Relaxed structures from a DFT study of atomic Rh adsorbed on Si-terminated MnP-type RhSi(011) (axes b < a < c) precovered with 2.5 Cl per nm²

They can include metastable forms and reference structures, such as a clean host or a free molecule. Learned potentials proposed many of the starting structures, and made any amorphous part.

A slab (Cl4Rh49Si48), relaxed in rev-vdW-DF2 with the first 48 atoms held:
101
Lattice="13.2151 0 0 -5.5688 11.9845 0 0 0 22.5" pbc="T T F"
Si 12.645 1.027 6
Si 5.431 1.414 6
Si 7.949 4.023 6
Si 0.735 4.41 6
Si 3.253 7.019 6
Si 9.255 7.406 6
Si -1.443 10.016 6
Si 4.559 10.403 6
Rh 10.353 0.718 6.726
Rh 1.421 2.201 6.726
Rh 5.657 3.714 6.726
Rh 9.94 5.197 6.726
Rh 0.961 6.71 6.726
Rh 5.244 8.194 6.726
Rh -3.735 9.707 6.726
Rh 0.548 11.19 6.726
Rh 3.475 0.243 6.992
Rh 7.711 1.756 6.992
Rh -1.221 3.239 6.992
Rh 3.015 4.752 6.992
Rh 7.298 6.235 6.992
Rh -1.681 7.748 6.992
Rh 2.602 9.231 6.992
Rh 6.838 10.744 6.992
Si 3.701 2.543 7.718
Si 9.702 2.93 7.718
Si -0.995 5.539 7.718
Si 5.006 5.926 7.718
Si 7.524 8.535 7.718
Si 0.31 8.922 7.718
Si 2.828 11.531 7.718
Si -4.386 11.918 7.718
Si 0.161 2.173 8.795
Si 6.162 2.559 8.795
Si 8.68 5.169 8.795
Si 1.466 5.556 8.795
Si 3.984 8.165 8.795
Si -3.23 8.552 8.795
Si -0.712 11.161 8.795
Si 5.289 11.548 8.795
Rh 6.848 0.35 9.521
Rh 11.084 1.863 9.521
Rh 2.152 3.346 9.521
Rh 6.388 4.859 9.521
Rh -2.544 6.343 9.521
Rh 1.692 7.856 9.521
Rh 5.975 9.339 9.521
Rh -3.004 10.852 9.521
Rh 4.226 1.392 9.735
Rh 8.433 2.923 9.723
Rh -0.469 4.385 9.709
Rh 3.737 5.923 9.725
Rh 8.063 7.408 9.731
Rh -0.96 8.904 9.706
Rh 3.354 10.382 9.72
Rh 7.566 11.916 9.729
Si 9.123 0.717 10.486
Si 1.928 1.083 10.489
Si 4.425 3.716 10.48
Si 10.454 4.068 10.475
Si -0.264 6.693 10.478
Si 5.753 7.071 10.456
Si 8.241 9.715 10.5
Si 1.047 10.066 10.484
Si -2.366 9.764 11.562
Si 5.627 0.461 11.668
Si 11.65 0.827 11.699
Si 0.915 3.476 11.669
Si 6.966 3.8 11.698
Si 9.478 6.39 11.674
Si 2.253 6.807 11.722
Si 4.736 9.448 11.675
Rh 3.318 0.158 12.239
Rh 7.715 1.571 12.236
Rh -1.394 3.188 12.21
Rh 3.016 4.573 12.229
Rh 7.135 6.161 12.19
Rh -1.691 7.552 12.212
Rh 2.426 9.165 12.218
Rh 6.853 10.566 12.262
Rh 9.217 4.142 12.443
Rh 4.525 7.142 12.448
Rh 0.687 1.178 12.483
Rh 5.011 2.639 12.461
Rh 0.292 5.632 12.464
Rh 8.858 8.543 12.458
Rh 4.14 11.623 12.465
Rh -0.146 10.159 12.552
Si 2.711 2.341 13.047
Si 6.543 8.306 13.043
Si 1.845 11.334 13.086
Si 9.932 1.967 13.27
Si 5.233 4.957 13.251
Si -1.989 5.309 13.296
Si 0.502 7.939 13.309
Si -4.293 11.037 13.302
Rh -2.535 9.808 13.902
Cl 10.161 1.776 15.334
Cl 5.513 4.825 15.314
Cl -2.286 5.516 15.349
Cl 0.858 7.767 15.36

A slab (Cl4Rh49Si48), relaxed in rev-vdW-DF2 with the first 48 atoms held:
101
Lattice="13.2151 0 0 -5.5688 11.9845 0 0 0 22.5" pbc="T T F"
Si 12.645 1.027 6
Si 5.431 1.414 6
Si 7.949 4.023 6
Si 0.735 4.41 6
Si 3.253 7.019 6
Si 9.255 7.406 6
Si -1.443 10.016 6
Si 4.559 10.403 6
Rh 10.353 0.718 6.726
Rh 1.421 2.201 6.726
Rh 5.657 3.714 6.726
Rh 9.94 5.197 6.726
Rh 0.961 6.71 6.726
Rh 5.244 8.194 6.726
Rh -3.735 9.707 6.726
Rh 0.548 11.19 6.726
Rh 3.475 0.243 6.992
Rh 7.711 1.756 6.992
Rh -1.221 3.239 6.992
Rh 3.015 4.752 6.992
Rh 7.298 6.235 6.992
Rh -1.681 7.748 6.992
Rh 2.602 9.231 6.992
Rh 6.838 10.744 6.992
Si 3.701 2.543 7.718
Si 9.702 2.93 7.718
Si -0.995 5.539 7.718
Si 5.006 5.926 7.718
Si 7.524 8.535 7.718
Si 0.31 8.922 7.718
Si 2.828 11.531 7.718
Si -4.386 11.918 7.718
Si 0.161 2.173 8.795
Si 6.162 2.559 8.795
Si 8.68 5.169 8.795
Si 1.466 5.556 8.795
Si 3.984 8.165 8.795
Si -3.23 8.552 8.795
Si -0.712 11.161 8.795
Si 5.289 11.548 8.795
Rh 6.848 0.35 9.521
Rh 11.084 1.863 9.521
Rh 2.152 3.346 9.521
Rh 6.388 4.859 9.521
Rh -2.544 6.343 9.521
Rh 1.692 7.856 9.521
Rh 5.975 9.339 9.521
Rh -3.004 10.852 9.521
Rh 4.23 1.391 9.718
Rh 8.438 2.924 9.729
Rh -0.468 4.386 9.724
Rh 3.754 5.934 9.74
Rh 8.054 7.386 9.709
Rh -0.958 8.918 9.709
Rh 3.346 10.374 9.709
Rh 7.566 11.91 9.732
Si 9.129 0.7 10.494
Si 1.937 1.074 10.482
Si 4.434 3.709 10.474
Si 10.453 4.083 10.481
Si -0.286 6.707 10.467
Si 5.771 7.07 10.495
Si 8.258 9.701 10.486
Si 1.039 10.071 10.471
Si 4.733 9.479 11.57
Si 5.622 0.449 11.684
Si 11.709 0.802 11.66
Si 0.918 3.443 11.674
Si 6.966 3.81 11.71
Si 9.484 6.419 11.691
Si 2.241 6.771 11.671
Si -2.408 9.815 11.709
Rh 3.317 0.179 12.23
Rh -1.396 3.172 12.233
Rh 3.014 4.555 12.217
Rh 7.13 6.186 12.226
Rh -1.666 7.583 12.2
Rh 2.44 9.123 12.191
Rh 6.835 10.563 12.217
Rh 7.716 1.564 12.25
Rh 0.296 5.619 12.437
Rh 4.449 7.131 12.45
Rh 8.855 8.607 12.445
Rh 0.716 1.151 12.479
Rh 5.018 2.64 12.462
Rh 9.217 4.159 12.456
Rh -0.155 10.131 12.485
Rh 4.16 11.66 12.587
Si 9.95 1.978 13.077
Si 2.718 2.336 13.071
Si 1.855 11.287 13.079
Si 5.225 4.968 13.258
Si -1.981 5.353 13.264
Si 0.503 7.918 13.278
Si 6.694 8.232 13.296
Si -4.174 10.921 13.269
Rh 4.843 9.314 13.903
Cl 5.392 4.86 15.338
Cl -2.255 5.479 15.326
Cl 0.838 7.796 15.335
Cl -3.934 10.791 15.342

A slab (Cl4Rh49Si48), relaxed in rev-vdW-DF2 with the first 48 atoms held:
101
Lattice="13.2151 0 0 -5.5688 11.9845 0 0 0 22.5" pbc="T T F"
Si 12.645 1.027 6
Si 5.431 1.414 6
Si 7.949 4.023 6
Si 0.735 4.41 6
Si 3.253 7.019 6
Si 9.255 7.406 6
Si -1.443 10.016 6
Si 4.559 10.403 6
Rh 10.353 0.718 6.726
Rh 1.421 2.201 6.726
Rh 5.657 3.714 6.726
Rh 9.94 5.197 6.726
Rh 0.961 6.71 6.726
Rh 5.244 8.194 6.726
Rh -3.735 9.707 6.726
Rh 0.548 11.19 6.726
Rh 3.475 0.243 6.992
Rh 7.711 1.756 6.992
Rh -1.221 3.239 6.992
Rh 3.015 4.752 6.992
Rh 7.298 6.235 6.992
Rh -1.681 7.748 6.992
Rh 2.602 9.231 6.992
Rh 6.838 10.744 6.992
Si 3.701 2.543 7.718
Si 9.702 2.93 7.718
Si -0.995 5.539 7.718
Si 5.006 5.926 7.718
Si 7.524 8.535 7.718
Si 0.31 8.922 7.718
Si 2.828 11.531 7.718
Si -4.386 11.918 7.718
Si 0.161 2.173 8.795
Si 6.162 2.559 8.795
Si 8.68 5.169 8.795
Si 1.466 5.556 8.795
Si 3.984 8.165 8.795
Si -3.23 8.552 8.795
Si -0.712 11.161 8.795
Si 5.289 11.548 8.795
Rh 6.848 0.35 9.521
Rh 11.084 1.863 9.521
Rh 2.152 3.346 9.521
Rh 6.388 4.859 9.521
Rh -2.544 6.343 9.521
Rh 1.692 7.856 9.521
Rh 5.975 9.339 9.521
Rh -3.004 10.852 9.521
Rh 4.235 1.391 9.715
Rh 8.442 2.936 9.724
Rh -0.463 4.39 9.725
Rh 3.738 5.92 9.726
Rh 8.054 7.384 9.717
Rh -0.958 8.929 9.707
Rh 3.351 10.374 9.733
Rh 7.562 11.92 9.727
Si -0.254 6.718 10.427
Si 9.113 0.717 10.476
Si 1.938 1.074 10.469
Si 4.434 3.706 10.477
Si 10.456 4.068 10.502
Si 5.755 7.068 10.47
Si 8.242 9.708 10.47
Si 1.065 10.066 10.492
Si 5.661 0.426 11.709
Si 11.649 0.809 11.719
Si 0.914 3.429 11.661
Si 6.979 3.803 11.709
Si 9.446 6.416 11.677
Si 2.269 6.775 11.688
Si 4.714 9.428 11.683
Si -2.438 9.807 11.671
Rh -1.719 7.572 12.108
Rh 3.32 0.173 12.206
Rh 7.728 1.581 12.211
Rh -1.4 3.162 12.238
Rh 3.02 4.551 12.22
Rh 7.134 6.163 12.213
Rh 6.823 10.551 12.219
Rh 2.398 9.128 12.259
Rh 0.277 5.589 12.399
Rh 8.824 8.62 12.441
Rh -0.183 10.127 12.449
Rh 4.109 11.601 12.442
Rh 0.701 1.135 12.458
Rh 5.017 2.619 12.451
Rh 9.236 4.161 12.506
Rh 4.52 7.126 12.46
Si 2.715 2.316 13.053
Si 6.525 8.317 13.051
Si -1.964 5.311 13.221
Si 0.497 7.899 13.18
Si -4.169 10.927 13.244
Si 9.905 1.927 13.283
Si 5.232 4.929 13.257
Si 1.832 11.316 13.277
Rh -1.016 6.889 14.617
Cl 10.205 1.791 15.345
Cl 5.469 4.796 15.329
Cl -3.887 10.768 15.312
Cl 1.561 11.457 15.342

A slab (Cl4Rh49Si48), relaxed in rev-vdW-DF2 with the first 48 atoms held:
101
Lattice="13.2151 0 0 -5.5688 11.9845 0 0 0 22.5" pbc="T T F"
Si 12.645 1.027 6
Si 5.431 1.414 6
Si 7.949 4.023 6
Si 0.735 4.41 6
Si 3.253 7.019 6
Si 9.255 7.406 6
Si -1.443 10.016 6
Si 4.559 10.403 6
Rh 10.353 0.718 6.726
Rh 1.421 2.201 6.726
Rh 5.657 3.714 6.726
Rh 9.94 5.197 6.726
Rh 0.961 6.71 6.726
Rh 5.244 8.194 6.726
Rh -3.735 9.707 6.726
Rh 0.548 11.19 6.726
Rh 3.475 0.243 6.992
Rh 7.711 1.756 6.992
Rh -1.221 3.239 6.992
Rh 3.015 4.752 6.992
Rh 7.298 6.235 6.992
Rh -1.681 7.748 6.992
Rh 2.602 9.231 6.992
Rh 6.838 10.744 6.992
Si 3.701 2.543 7.718
Si 9.702 2.93 7.718
Si -0.995 5.539 7.718
Si 5.006 5.926 7.718
Si 7.524 8.535 7.718
Si 0.31 8.922 7.718
Si 2.828 11.531 7.718
Si -4.386 11.918 7.718
Si 0.161 2.173 8.795
Si 6.162 2.559 8.795
Si 8.68 5.169 8.795
Si 1.466 5.556 8.795
Si 3.984 8.165 8.795
Si -3.23 8.552 8.795
Si -0.712 11.161 8.795
Si 5.289 11.548 8.795
Rh 6.848 0.35 9.521
Rh 11.084 1.863 9.521
Rh 2.152 3.346 9.521
Rh 6.388 4.859 9.521
Rh -2.544 6.343 9.521
Rh 1.692 7.856 9.521
Rh 5.975 9.339 9.521
Rh -3.004 10.852 9.521
Rh 4.226 1.391 9.727
Rh 8.433 2.925 9.722
Rh -0.464 4.387 9.709
Rh 3.738 5.92 9.715
Rh 8.062 7.408 9.732
Rh -0.957 8.906 9.71
Rh 3.352 10.382 9.731
Rh 7.565 11.915 9.724
Si 9.124 0.72 10.48
Si 1.932 1.094 10.487
Si 4.417 3.709 10.482
Si 10.46 4.066 10.468
Si -0.26 6.685 10.47
Si 5.752 7.069 10.463
Si 8.244 9.714 10.502
Si 1.045 10.071 10.495
Si -2.362 9.781 11.574
Si 5.62 0.464 11.658
Si 11.65 0.82 11.699
Si 0.965 3.454 11.71
Si 6.957 3.799 11.707
Si 9.464 6.384 11.672
Si 2.302 6.78 11.683
Si 4.741 9.438 11.68
Rh 3.308 0.165 12.214
Rh 7.717 1.575 12.226
Rh -1.378 3.186 12.198
Rh 3.033 4.575 12.218
Rh 7.134 6.153 12.193
Rh -1.705 7.555 12.195
Rh 2.422 9.152 12.253
Rh 6.855 10.561 12.261
Rh 0.683 1.177 12.446
Rh 9.22 4.133 12.433
Rh 4.996 2.624 12.452
Rh 0.299 5.627 12.482
Rh 4.54 7.141 12.468
Rh 8.862 8.543 12.463
Rh 4.14 11.616 12.458
Rh -0.135 10.185 12.586
Si 0.499 7.935 13.081
Si 6.553 8.304 13.051
Si 1.854 11.36 13.081
Si 9.94 1.967 13.26
Si 2.716 2.328 13.273
Si 5.221 4.933 13.273
Si -1.989 5.289 13.277
Si -4.28 11.052 13.279
Rh -2.536 9.818 13.916
Cl 10.164 1.777 15.323
Cl 2.474 2.442 15.344
Cl 5.561 4.816 15.326
Cl -2.241 5.537 15.334

A slab (Cl4Rh49Si48), relaxed in rev-vdW-DF2 with the first 48 atoms held:
101
Lattice="13.2151 0 0 -5.5688 11.9845 0 0 0 22.5" pbc="T T F"
Si 12.645 1.027 6
Si 5.431 1.414 6
Si 7.949 4.023 6
Si 0.735 4.41 6
Si 3.253 7.019 6
Si 9.255 7.406 6
Si -1.443 10.016 6
Si 4.559 10.403 6
Rh 10.353 0.718 6.726
Rh 1.421 2.201 6.726
Rh 5.657 3.714 6.726
Rh 9.94 5.197 6.726
Rh 0.961 6.71 6.726
Rh 5.244 8.194 6.726
Rh -3.735 9.707 6.726
Rh 0.548 11.19 6.726
Rh 3.475 0.243 6.992
Rh 7.711 1.756 6.992
Rh -1.221 3.239 6.992
Rh 3.015 4.752 6.992
Rh 7.298 6.235 6.992
Rh -1.681 7.748 6.992
Rh 2.602 9.231 6.992
Rh 6.838 10.744 6.992
Si 3.701 2.543 7.718
Si 9.702 2.93 7.718
Si -0.995 5.539 7.718
Si 5.006 5.926 7.718
Si 7.524 8.535 7.718
Si 0.31 8.922 7.718
Si 2.828 11.531 7.718
Si -4.386 11.918 7.718
Si 0.161 2.173 8.795
Si 6.162 2.559 8.795
Si 8.68 5.169 8.795
Si 1.466 5.556 8.795
Si 3.984 8.165 8.795
Si -3.23 8.552 8.795
Si -0.712 11.161 8.795
Si 5.289 11.548 8.795
Rh 6.848 0.35 9.521
Rh 11.084 1.863 9.521
Rh 2.152 3.346 9.521
Rh 6.388 4.859 9.521
Rh -2.544 6.343 9.521
Rh 1.692 7.856 9.521
Rh 5.975 9.339 9.521
Rh -3.004 10.852 9.521
Rh 4.231 1.393 9.716
Rh 8.433 2.921 9.737
Rh -0.463 4.399 9.738
Rh 3.738 5.92 9.726
Rh 8.06 7.383 9.711
Rh -0.96 8.926 9.721
Rh 3.369 10.385 9.709
Rh 7.562 11.912 9.718
Si 1.068 10.089 10.42
Si 9.109 0.709 10.49
Si 1.928 1.079 10.475
Si 4.431 3.71 10.486
Si 10.454 4.084 10.477
Si -0.285 6.712 10.496
Si 5.77 7.065 10.471
Si 8.241 9.698 10.476
Si 5.624 0.425 11.68
Si 11.703 0.786 11.669
Si 0.914 3.458 11.687
Si 6.958 3.798 11.715
Si 9.466 6.42 11.702
Si 2.275 6.77 11.681
Si 4.799 9.419 11.681
Si -2.452 9.788 11.695
Rh 2.467 9.122 12.101
Rh 3.306 0.17 12.205
Rh -1.401 3.168 12.233
Rh 3.017 4.557 12.234
Rh 7.13 6.167 12.205
Rh -1.683 7.564 12.232
Rh 6.854 10.563 12.209
Rh 7.693 1.544 12.278
Rh 9.214 4.143 12.45
Rh 4.528 7.132 12.427
Rh 8.813 8.604 12.444
Rh -0.193 10.093 12.379
Rh 0.71 1.147 12.476
Rh 5.009 2.62 12.462
Rh 0.307 5.645 12.499
Rh 4.133 11.605 12.482
Si 9.928 1.942 13.053
Si 2.71 2.325 13.065
Si 0.502 7.961 13.212
Si 1.805 11.259 13.16
Si 5.238 4.954 13.264
Si -2.002 5.332 13.269
Si 6.534 8.305 13.267
Si -4.181 10.915 13.27
Rh 1.546 9.473 14.608
Cl 5.456 4.769 15.332
Cl -2.274 5.488 15.336
Cl 6.228 8.523 15.321
Cl -3.839 10.803 15.326

A slab (Cl4Rh48Si48), relaxed in rev-vdW-DF2 with the first 48 atoms held:
100
Lattice="13.2151 0 0 -5.5688 11.9845 0 0 0 22.5" pbc="T T F"
Si 12.645 1.027 6
Si 5.431 1.414 6
Si 7.949 4.023 6
Si 0.735 4.41 6
Si 3.253 7.019 6
Si 9.255 7.406 6
Si -1.443 10.016 6
Si 4.559 10.403 6
Rh 10.353 0.718 6.726
Rh 1.421 2.201 6.726
Rh 5.657 3.714 6.726
Rh 9.94 5.197 6.726
Rh 0.961 6.71 6.726
Rh 5.244 8.194 6.726
Rh -3.735 9.707 6.726
Rh 0.548 11.19 6.726
Rh 3.475 0.243 6.992
Rh 7.711 1.756 6.992
Rh -1.221 3.239 6.992
Rh 3.015 4.752 6.992
Rh 7.298 6.235 6.992
Rh -1.681 7.748 6.992
Rh 2.602 9.231 6.992
Rh 6.838 10.744 6.992
Si 3.701 2.543 7.718
Si 9.702 2.93 7.718
Si -0.995 5.539 7.718
Si 5.006 5.926 7.718
Si 7.524 8.535 7.718
Si 0.31 8.922 7.718
Si 2.828 11.531 7.718
Si -4.386 11.918 7.718
Si 0.161 2.173 8.795
Si 6.162 2.559 8.795
Si 8.68 5.169 8.795
Si 1.466 5.556 8.795
Si 3.984 8.165 8.795
Si -3.23 8.552 8.795
Si -0.712 11.161 8.795
Si 5.289 11.548 8.795
Rh 6.848 0.35 9.521
Rh 11.084 1.863 9.521
Rh 2.152 3.346 9.521
Rh 6.388 4.859 9.521
Rh -2.544 6.343 9.521
Rh 1.692 7.856 9.521
Rh 5.975 9.339 9.521
Rh -3.004 10.852 9.521
Rh 4.229 1.392 9.713
Rh 8.436 2.927 9.726
Rh -0.468 4.386 9.721
Rh 3.738 5.923 9.724
Rh 8.057 7.384 9.709
Rh -0.959 8.92 9.709
Rh 3.356 10.383 9.716
Rh 7.563 11.911 9.725
Si 9.121 0.709 10.482
Si 1.932 1.077 10.472
Si 4.427 3.713 10.479
Si 10.452 4.087 10.48
Si -0.278 6.709 10.471
Si 5.758 7.07 10.466
Si 8.254 9.699 10.478
Si 1.053 10.064 10.467
Si 5.611 0.454 11.672
Si 11.701 0.788 11.671
Si 0.916 3.444 11.677
Si 6.959 3.811 11.708
Si 9.483 6.429 11.703
Si 2.263 6.799 11.713
Si 4.746 9.454 11.675
Si -2.425 9.797 11.701
Rh 3.31 0.174 12.211
Rh 7.703 1.573 12.244
Rh -1.4 3.168 12.225
Rh 3.011 4.565 12.221
Rh 7.141 6.172 12.201
Rh -1.664 7.577 12.201
Rh 2.441 9.16 12.199
Rh 6.847 10.551 12.231
Rh 0.296 5.617 12.436
Rh 0.711 1.145 12.469
Rh 5.006 2.636 12.46
Rh 9.217 4.16 12.454
Rh 4.524 7.14 12.451
Rh 8.839 8.617 12.452
Rh -0.17 10.13 12.462
Rh 4.141 11.636 12.5
Si 9.933 1.968 13.047
Si 1.827 11.302 13.043
Si 2.712 2.331 13.062
Si 6.537 8.315 13.051
Si 5.224 4.956 13.253
Si -1.978 5.347 13.265
Si 0.513 7.929 13.267
Si -4.158 10.928 13.265
Cl 5.479 4.826 15.319
Cl -2.253 5.472 15.326
Cl 0.835 7.813 15.321
Cl -3.889 10.783 15.329
